Calculated properties

Calculations on Si3H8_ads + F_ads → SiH3SiH2SiH2_ads + HF_ads on the Si termination of hexagonal MoSi2(10-11) with harmonic transition-state theory on rev-vdW-DF2 (remark: this method missed its lab check on barriers; a bond is so stretched that an adsorbate may be little more than its pieces; the surface itself rearranges) yield a log₁₀(k_−1/s⁻¹), reverse step, per site with θ = 1 for each reacting adsorbate, T = 300 °C of 0.9.
Calculations on a Cl atom (bonded to Hf, and to Mo of the surface) of intact adsorbed HfCp2Cl2 on Mo(110)-(2×1) with 0.5 ML of O in threefold hollow sites (at a coverage of 0.89/nm²) with r2SCAN+rVV10 yield a Cl–Hf bond length of 2.64 Å, a Cl(adsorbate)-Mo(surface) bond distance of 2.62 Å and a vertical offset Δz from the highest non-H atom of the pre-adsorption surface of 1.5 Å.
Calculations on a substitutional S impurity at the O site (S_O) in baddeleyite (zirconia) (charge +1, spin 1/2, on the O site with 3 Zr at a mean 2.09 Å, about C1 symmetry, nucleus: O with 3 Zr at 2.07 to 2.25 Å and 1 S at 2.34 Å, 2.34 Å from the atom with the most spin) with DD-PBE0 on HSE06 geometries (remark: this charge is never the stable one) yield a ¹⁷O A_iso of -51.4 MHz, a uniaxial hyperfine constant b of the oxygen-17 nucleus (A∥ = a + 2b) of -45.4 MHz, a ¹⁷O quadrupole coupling constant of -3.25 MHz and a net spin within the atom's Voronoi cell of 0.273 electrons.
Calculations on the band of the O-H stretch of OH bonded to Ga (one mode per cell) at the reacting site after the step Ga-O-H* + HfCl4 → Ga-O-HfCl3* + HCl (earlier: GaMe3 binds at O-H and loses Me as CH4, then H2O replaces the grafted group's Me with OH, releasing CH4 (twice)) on α-cristobalite SiO2(101) with 4.9 single silanols per nm² (1.6 nm² cell) with rev-vdW-DF2 (remark: such values missed their lab check in r2SCAN+rVV10; the product may have lower forms) yield an ω_harm of 3703 cm-1.
Calculations on a freestanding 1.75 nm (100) film of cubic CoSi (cobalt monosilicide) (space group No. 198) (32 atomic layers, Co/Si termination on both surfaces, each cut 0.87 Å above the next Co/Si layer, ordered F adlayer on the top surface at 5.2 atoms/nm², T = 300 K, transport along the higher-conductance in-plane <100> direction) with PBEsol on rescaled r2SCAN geometries (remark: not checked against measurements; functionals differ widely on its moments) yield a ballistic conductance divided by width (G_b/W) of 4.85 G₀/nm, a Sharvin conductance per unit area of 0.214 ×10¹⁵ S/m², a conductance per unit cross section relative to bulk in the ballistic limit of 2.83, a bulk-normalized conductivity (CRTA, same τ as bulk) of 2.01 and a ballistic conductance relative to the clean film along the same crystal direction of 0.851.
Calculations on a Ga atom (bonded to 5 O; 3.99 Å from the defect) at an O vacancy with one H 2.1 Å away (charge -1; as H on metal; the missing O was bonded to 1 Ga and 3 Zn; the metals nearest to the vacant site are Ga at 1.7 Å, Zn at 1.8 Å, Zn at 2.0 Å, Zn at 2.6 Å and Zn at 2.7 Å) in a-InGaZnO4 (cooling rate 270 K/ps) with LAK on r2SCAN geometries (remark: such values missed their lab check; a learned potential made the glass; it may ionize in a larger cell; metals trap two of the electrons, and in HSE06 such forms are almost never as stable as charge +1; includes a lasting rearrangement of the glass) yield a ⁷¹Ga NMR quadrupolar coupling parameter C_Q of 14.7 MHz.
With binary-encounter-Bethe (BEB) theory on G0W0 levels//ωB97X-D3(BJ), we obtain for gaseous GeH2(PMe3) (name: dihydrido(trimethylphosphine)germanium) (remark: not checked against measurements) a Maxwellian EII rate coefficient at kT_e = 2 eV of 1.3e-15 m³/s, a Maxwellian EII rate coefficient at kT_e = 3 eV of 7.5e-15 m³/s, a Maxwellian EII rate coefficient at kT_e = 5 eV of 3.7e-14 m³/s and a Maxwellian EII rate coefficient at kT_e = 10 eV of 1.6e-13 m³/s.
With r2SCAN ΔSCF on r2SCAN+rVV10 geometries, we obtain for a surface Al atom (bonded to 6 Ni and 2 Al, and to O of the adsorbate; 0.2 Å above the adsorbate-free surface's top heavy atom) beside intact adsorbed WOCl4 on bare NiAl(110) (coverage 1.08 per nm²) (remark: its lab check passed, but had no case like this; partly dissociated, with a bond stretched by over 18%; its calibration, in a metal, may not carry over) an Al 2p3/2 core-level binding energy relative to E_F (calibrated against one experimental peak) of 72.90 eV.
Calculations on B on Si's site next to interstitial Si in diamond cubic Si (space group Fd-3m) (net spin 1 μB at charge 0 and 0 μB at charge -1) with HISS (remark: one charge is never the lowest (negative U)) yield a generalised configuration coordinate offset ΔQ between the 0 and -1 charge states of 2.20 amu^½ Å and a maximum displacement of any atom between the q = 0 and q = -1 geometries of 0.26 Å.
With DLPNO-CCSD(T)/CBS//B3LYP-D4 plus ωB97M-V/SMD solvation, we obtain for water attack on the SiN_x model cluster Si(OH)3-NHSiH3 in the aqueous phase with rupture of the Si–N bond (1 extra explicit H2O, pure water, associative mechanism) (remark: this method missed its lab check; in ωB97M-V/SMD it lies below a neighboring minimum, so is no barrier from that side) a Gibbs free energy of TS2 (Si–N bond cleavage) relative to the separated reactants at 25 °C of 31.1 kJ mol⁻¹.
Calculations on Pb on Cd's site in zinc-blende CdTe (space group F-43m) with r2SCAN+rVV10 with HSE06 band edges yield a zero-phonon line for electron capture in charge state +1 of 1.04 eV, a structural relaxation energy after a defect of charge +1 captures an electron of 0.20 eV, an average phonon energy for electron capture in charge state +1 of 14 meV, a Huang–Rhys factor S (lower bound, electron capture, q = +1) of 14.5, a classical barrier for nonradiative electron capture in the +1 charge state of 0.85 eV and an emission linewidth at 300 K for electron capture by the +1 charge state of 0.25 eV.
Calculations on the reaction Al(tfac)2* + F* + Htfac(g) → Al(tfac)3* + HF(g) (tfac = trifluoroacetylacetonate) at the added Al atom (originally bonded to 5 F) on α-AlF3(01-12) + 1 AlF3 (lateral cell area of 1.92 nm²) with rev-vdW-DF2//r2SCAN+rVV10 (remark: not checked against measurements; a state may be metastable) yield a reaction energy of the ligand's uptake of 0.00 eV.